Computed values

We ran HSE06 on r2SCAN geometries on the monoclinic β polymorph of Ga2O3 (C2/m) with Ga-site W doping (site fraction 4.17%, dopant density 1.6×10²¹/cm³) (ordered neutral dopants, site CN = 6 (O neighbors), undoped-host lattice (r2SCAN), site sym. m, w/o SOC) (remark: not checked against measurements) and found that its computed mean energy of the second-lowest majority-spin W d level in the gap (above the valence band edge) is 3.86 eV, its computed bottom of the second-lowest majority-spin W d level in the gap (above the valence band edge) is 3.82 eV, its computed top of the second-lowest majority-spin W d level in the gap (above the valence band edge) is 3.89 eV, its filling of the second-lowest majority-spin W d level in the gap is 100 % and its share on W of the second-lowest majority-spin W d level in the gap is 79 %.